DFT results

| Formula | Case | Functional | Remark | Formation energy at the most stable site in charge state +1 [eV] | Minimum E_form over sites (q = -1, non-hydride structures omitted at q = -1) [eV] |
|---|---|---|---|---|---|
| interstitial hydrogen in amorphous InGaZnO4 | 168-atom model no. 5, EF = E_CBM, chemical potential from ½H2 | HISS | a learned potential made the glass; not checked against measurements | -0.59 | 0.22 |